With optB88-vdW//rev-vdW-DF2, we obtain for the reaction BH2* → BH* + H* on Rh(211) (remark: the same calculation in rev-vdW-DF2 missed its lab check) an activation barrier from the adsorbed reactant of 0.02 eV.